* monoclinic HfO₂ in #14, Ba-Li pair (Ba_Hf–Liᵢ), charge 0, spin 1/2, about C1 symmetry, nucleus: Ba with 8 O at 2.37 to 3.21 Å, part of the defect, 4.41 Å from the atom with the most spin: r²SCAN on HSE06 geometries (remark: this charge is never the stable one) quadrupole coupling eQVzz/h of ¹³⁷Ba -112 MHz, net spin on the atom (in its Voronoi cell) 0.015 electrons